[transition-state theory on optB88-vdW//r2SCAN+rVV10] a-SiO2 slab with 4.1 surface OH per nm², reaction O-H* + PH2(tBu) → O-PH(tBu)* + H2 (PH2(tBu) = (tert-butyl)phosphine), 1.45 nm² cell, gas at 10 Pa (remark: r2SCAN+rVV10 missed its lab check on sticking probabilities; one patch of a glass that a learned potential made; the slab has a lower form; with estimated vibrations): log10 of the site-normalised net rate (s⁻¹) at 150 °C, parallel reactions not considered = -22.1, log10 of the site-normalised net rate (s⁻¹) at 250 °C, parallel reactions not considered = -18.1, log10 of the site-normalised net rate (s⁻¹) at 350 °C, parallel reactions not considered = -15.4, log10 of the site-normalised net rate (s⁻¹) at 450 °C, parallel reactions not considered = -13.4
[transition-state theory on r2SCAN+rVV10] amorphous Si3N4 with 4.3 NH2 and 4.3 NH per nm², reaction imidazole → N2C3H3* + H* (by N-H scission, opening one of the surface's Si-N bonds), 1.16 nm² cell, gas at 10 Pa (remark: this method missed its lab check on sticking probabilities; its edge-sharing tetrahedra may be unusually reactive; one patch of a glass that a learned potential made; the product can fall back, so it assumes a further step that takes 1 s; the slab has a lower form): log10 of the site-normalised net rate (s⁻¹) at 150 °C, parallel reactions not considered = -4.5, log10 of the site-normalised net rate (s⁻¹) at 250 °C, parallel reactions not considered = -6.1, log10 of the site-normalised net rate (s⁻¹) at 350 °C, parallel reactions not considered = -7.2, log10 of the site-normalised net rate (s⁻¹) at 450 °C, parallel reactions not considered = -8.0